Computed values

crystal & space group & system & theory & remark & result \\
\hline
cesium rubidium gold antimonide Cs3Rb2AuSb2 & R-3m & - & DFT-LDA & doubtful: it includes the strain energy of another functional's geometry & ΔE_f -0.50 eV/atom \\
intermetallic Ti3NbPd2 & P4/mmm & - & HSE & without LO-TO splitting & top zone-centre optical mode 287 1/cm \\
HfSSe & P3m1 & -0.8% biaxial strain in the (0001) plane & WC & - & calculated bandgap energy 0.15 eV \\
CSi3 & P-6m2 & +0.75% biaxial strain in the (0001) plane & PET-OMat-S (machine-learned potential) & - & strain-induced change in total energy 0.388 meV per atom; average in-plane stress (tensile positive) 0.616 GPa \\
ScPtSn & P63mc & - & PET-MAD-S 1.6 (machine-learned potential) & - & lowest ω_opt(Γ) (< 0 if imaginary) 66.13 1/cm \\
AgKN2S6 & R3m & - & DFT-LDA & doubtful: it includes the strain energy of another functional's geometry & ΔE_f 0.16 eV/atom \\
intermetallic ScAgZn2 & F-43m & - & HSE & without LO-TO splitting & top zone-centre optical mode 235 1/cm \\
intermetallic Co2GaAl & P4/mmm & - & r²SCAN & - & DOS near E_F (about ±0.2 eV) 0.490 states/eV per atom; average v_F 2.423 10⁵ m/s; orientationally averaged unscreened plasma frequency 3.894 eV; free-carrier plasma energy in the ab plane 4.072 eV; intraband plasma energy for polarisation parallel to the c axis 3.511 eV; mean ρ_0 × λ over crystal directions 17.52 10⁻¹⁶ Ω m² \\